4H-SiC, complex of a Si vacancy and a F interstitial (V_Si–F_i), 4H polytype, charge -1, spin 1, on the hexagonal site of Si, about Cs symmetry, nucleus: F with 1 C at 1.43 Å, part of the defect, 2.41 Å from the atom with the most spin by r2SCAN on HSE06 geometries (remark: in a test radical the isotropic part was over 25% off the all-electron value) → isotropic ¹⁹F hyperfine coupling constant -31.0 MHz, b(¹⁹F) in A∥ = a + 2b -32.1 MHz
monoclinic HfO2 in No. 14, complex of substitutional F on the O site and a H interstitial (F_O–H_i), charge -1, spin 1/2, on the O site with 3 Hf at a mean 2.08 Å, about C1 symmetry, nucleus: F with 1 H at 2.14 Å and 3 Hf at 2.18 to 2.27 Å, part of the defect, 2.19 Å from the atom with the most spin by r2SCAN on HSE06 geometries (remark: this charge is never the stable one; in a test radical the isotropic part was over 25% off the all-electron value) → isotropic ¹⁹F hyperfine coupling constant 17.7 MHz, b(¹⁹F) in A∥ = a + 2b 5.08 MHz